Computed values

| formula | space group | method | result |
|---|---|---|---|
| CaLaCuAu | F-43m | DFT-r2SCAN | B_0 60 GPa |
| FeRhCu2 | I-4m2 | DFT-r2SCAN | avg. Bader vol. (Fe) 10.6 Å³; avg. Bader vol. (Rh) 16.1 Å³; avg. Bader vol. (Cu) 11.4 Å³ |
| BaIrO3 | C2/c | DFT-r2SCAN | lightness (L*) 52; colour parameter a* -1; CIE 1976 b* coordinate 1; CIELAB chroma C* 2 |
| SrCaMgBi2 | Cmc21 | r²SCAN+rVV10 | main component V_zz of the EFG tensor at Sr 2.49 ×10²¹ V/m²; (V_xx − V_yy)/V_zz at the Sr site 0.38; magnitude of the Sr quadrupole coupling constant 18.4 MHz; highest-frequency Sr NQR line 3.03 MHz; main component V_zz of the EFG tensor at Ca 1.24 ×10²¹ V/m²; (V_xx − V_yy)/V_zz at the Ca site 0.11 |
| Rb2ScSe3 | Cmcm | r²SCAN+rVV10 | Fermi-level density of states 0.084 per eV per atom |
| orthorhombic FeIrSi | Pnma | DFT-r2SCAN | mean Fe spin moment together with the spin it induces in its surroundings 2.76 μ_B |
| Cs2Mn(SeO4)2·6H2O | P21/c | r²SCAN+U | elastic tensor component C11 34.7 GPa; elastic tensor component C12 17.3 GPa; elastic tensor component C13 20.4 GPa; elastic tensor component C22 38.0 GPa; elastic tensor component C23 14.4 GPa; elastic tensor component C33 36.7 GPa |
| ZrCoZn2 | Cmcm | DFT-r2SCAN | Fermi-level density of states 0.70 per eV per atom |
| Y2MgPd3Ge4 | P-4m2 | DFT-r2SCAN | Fermi-level density of states 0.32 per eV per atom |
| tetragonal Pd2RhTa | P4/mmm | DFT-r2SCAN | G-modulus 119 GPa; Young modulus 308 GPa; Poisson's ratio 0.29; calculated density 13.8 g cm⁻³; bulk modulus −V(∂P/∂V) 247 GPa; A^U 0.40 |
| monoclinic B4Fr2O9Si | C2 | DFT-HSE06 | calculated E_g 6.04 eV |
| Ca4Ru6O19 | I23 | DFT-r2SCAN | electron density-of-states effective mass 3.0 m₀; N_C (300 K) 1.3e+20 per cm³; CB1–CB2 separation within the CBM spin channel 0.10 eV; hole mass 10 m₀; hole DOS mass m_dh 13 m₀; valence band effective density of states N_v at 300 K 1.2e+21 per cm³ |